formula	case	functional	remark	result
otherwise hydrogen-covered silicon (110) surface	reaction SiHCl3(g) → SiCl3* + H* (dissociative adsorption) at two bonded surface atoms (bare Si and bare Si), 1.25 nm² cell	HSE06-D3(BJ)//r²SCAN+rVV10	r2SCAN+rVV10 missed its lab check on barriers	activation energy from the adsorbed state 0.57 eV; apparent activation energy (TS relative to the separated reactants) 0.01 eV; reverse barrier 2.44 eV; effective energy barrier (largest climb from any state to any later state on the path) 0.57 eV
α-cristobalite SiO2(101) with 2.4 OSiMe3 and 2.4 OH per nm²	etch step (*O)Si(CH3)3 + FNO(g) → (*O)SiF(CH3)2 + CH3(NO)(g) (FNO replacing CH3), 1.63 nm² cell	ωB97M-V//r²SCAN+rVV10	r2SCAN+rVV10 missed its lab check on barriers; a lower path may exist	activation energy from the adsorbed state 1.47 eV; energy of the transition state relative to the isolated reactants 1.36 eV; overall barrier including desorption (largest rise from any state to a later one) 1.47 eV